Simulation summary

Bi₂Rh₂Y [Pmmn], (010)-oriented surface, thickness t = 4.7 Å by r²SCAN → electron work function 3.48 eV
Pt₂CoFe₆Mn₃ [Pmm2], neutral manganese vacancy (V_Mn) (site 1 of 3), 48 atoms per supercell, pure elements as reference by r²SCAN (remark: doubtful: it includes the strain energy of another functional's geometry) → formation enthalpy 0.42 eV
Mo₂FeKO₈ [P3̄m1] by vdW-DF2 → theoretical VBM–CBM gap 0.76 eV
Fe₂SrP₂ [I4/mmm], (101)-oriented surface, thickness t = 3.6 Å by MACE-MPA-0 (machine-learned potential) → specific surface energy 1.48 J/m2
InAl3Sb4 [I-42m], neutral Li interstitial, 32-atom cell, from the pure elements by PET-MAD-S 1.6+D3(BJ) (machine-learned potential) → formation enthalpy -0.76 eV
PdCa₂H₄ [I4/mmm], neutral calcium vacancy (V_Ca), 35 atoms per supercell, pure elements as reference by GGA-PBEsol → formation enthalpy 5.90 eV
Ge₃Si₁₁C₂ [P1], substitutional nitrogen on the carbon site (N_C) (next to 4 Si), sublattice concentration 1/4 by GFN1-xTB (tight binding) → density of electronic states g(E) within roughly 0.4 eV on either side of the Fermi level 0.175 states/eV per atom
TiAgCuMgS₄ [I4̄] by r²SCAN → volume per atom 21.0 Å3/atom